Calculated properties

Pd(111) (clean surface), surface Pd atom (bonded to 9 Pd, and to O of the adsorbate; level with the adsorbate-free surface's top heavy atom; one of 6 alike) beside reacted O3 (split into O2 (on Pd) and O (on Pd)), adsorbed at a surface density of 0.95 × 10¹⁴ per cm²; RPBE ΔSCF on r²SCAN+rVV10 geometries (remark: other products may be lower); Pd 3d5/2 core-level binding energy relative to E_F (calibrated against one experimental peak) 335.45 eV; XPS chemical shift of Pd 3d5/2 from the substrate component 0.36 eV